Calculated properties

According to r²SCAN, Ta3Ru4Ge [No. 47] has a nearest-neighbour Ru–Ge distance of 2.68 angstrom and a nearest-neighbour Ta–Ru distance of 2.69 angstrom.
According to r²SCAN, Ca3WO6 [C2/m] has a nearest-neighbour W–O distance of 1.92 angstrom and a nearest-neighbour Ca–O distance of 2.26 angstrom.